the study of a defect (r2SCAN, against HSE06's band edges) run on Cu2Al2Se3S (C2), Mn on Al's site finished: formation energy of the defect with the Fermi level at mid-gap, under growth conditions that favour it = -0.22 eV
DFT (r2SCAN) run on B2 nickel monosilicide (111) surface (Pm-3m, no. 221), treated as non-magnetic finished: γ_surf = 0.61 J/m^2